{"formula": "amorphous indium gallium zinc oxide with an atomic ratio of In:Ga:Zn = 1:1:2", "case": "O atom (bonded to 1 In, 1 Ga and 2 Zn; to 1 In, 1 Ga and 1 Zn without the defect; 3.55 Å from the defect) at interstitial H (charge -1; as H on metal; nearest metals Zn at 1.7 Å, Ga at 1.7 Å, Zn at 2.9 Å, Zn at 3.0 Å and In at 3.3 Å)", "xc": "LAK on r²SCAN geometries", "remark": "such values missed their lab check; a learned potential made the glass; usually not the lowest form at this charge; includes a lasting rearrangement of the glass", "NQCC C_Q for ¹⁷O [MHz]": 2.42}
{"formula": "A-lanthanum sesquioxide", "case": "B replacing O, lattice site of multiplicity 1 and Wyckoff letter a, bonded to 6 La and 6 O, bond lengths averaging 2.94 Å", "xc": "HSE06", "B–La nearest-neighbour bond length for charge -1 [Å]": 2.74, "boron displacement from the lattice site in the -1 charge state [Å]": 0.00, "B–La nearest-neighbour bond length for charge -2 [Å]": 2.73, "boron displacement from the lattice site in the -2 charge state [Å]": 0.00, "B–La nearest-neighbour bond length for charge -3 [Å]": 2.69, "boron displacement from the lattice site in the -3 charge state [Å]": 0.00}
{"formula": "otherwise H-terminated Si(001)-(2×1) with a top layer of Ge", "case": "reaction SiHCl* → Si* + HCl(g) (elimination from an adsorbed fragment; the group's Cl leaves with one of its own H atoms) bridging neighbouring atoms of two dimers in one row (Ge and Ge), surface cell area 2.36 nm²", "xc": "transition-state theory on HSE06-D3(BJ)//r²SCAN+rVV10", "remark": "not checked against measurements", "base-10 logarithm of the barrier-crossing rate constant in s⁻¹ at 400 °C": -6.6, "base-10 logarithm of the barrier-crossing rate constant in s⁻¹ at 600 °C": -1.8, "base-10 logarithm of the barrier-crossing rate constant in s⁻¹ at 800 °C": 1.1, "base-10 logarithm of the barrier-crossing rate constant in s⁻¹ at 1000 °C": 3.2}
{"formula": "amorphous Si3N4 with 4.3 NH2 and 4.3 NH per nm², carrying the product of Ru(tmm)(CO)3 → Ru(tmm)(CO)2* + CO", "case": "H2 adsorbed, 1.16 nm² cell", "xc": "transition-state theory on optB88-vdW//r²SCAN+rVV10", "remark": "not checked against measurements; one patch of a glass that a learned potential made; the slab has a lower form", "log10[k_des,mol (s⁻¹)] at 150 °C": 12.7, "log10[k_des,mol (s⁻¹)] at 250 °C": 12.8, "log10[k_des,mol (s⁻¹)] at 350 °C": 12.8, "log10[k_des,mol (s⁻¹)] at 450 °C": 12.9}
{"formula": "aqueous conversion of [Hf(C2O4)2(H2O)4] (square antiprismatic, singlet, ligand bound by 4 carboxyl O) to [Hf(C2O4)2(H2O)3] (capped trigonal prismatic, singlet, ligand bound by 4 carboxyl O)", "case": "balanced by liquid water; ligand, in any protonation state: oxalate", "xc": "ωB97M-V/SMD//B3LYP-D4 with no outer waters", "remark": "not checked against measurements", "standard Gibbs energy change (ΔG°, 25 °C) [kJ mol⁻¹]": 8.0}
{"formula": "Ge2Ni3Sr", "sg": "P63/mmc, #194", "xc": "r²SCAN + Boltzmann transport", "remark": "this method missed its lab check", "a-axis phonon-limited resistivity at 295 K [μΩ cm]": 8.46, "c-axis phonon-limited resistivity at 295 K [μΩ cm]": 215, "directionally averaged electron-phonon resistivity at 295 K [μΩ cm]": 12.4}
{"formula": "ZB AlN containing 8.33% zinc and 4.17% tantalum (cation basis)", "case": "zero pressure, one Al42Zn4Ta2N48 SQS", "xc": "r²SCAN+rVV10", "remark": "not checked against measurements", "total energy relative to the wurtzite structure [meV per formula unit]": 82.1}
{"formula": "rhodium monosilicide", "sg": "Pnma, #62", "case": "hydrogen trapped by the rhodium vacancy", "xc": "r²SCAN+rVV10 on rescaled r²SCAN geometries", "remark": "not checked against measurements", "log10 of the vacancy-to-host-atom ratio at which half of the hydrogen is trapped at 100 °C": -6.8, "log10 of the vacancy-to-host-atom ratio at which half of the hydrogen is trapped at 400 °C": -3.8, "log10 of the vacancy-to-host-atom ratio at which half of the hydrogen is trapped at 800 °C": -2.3}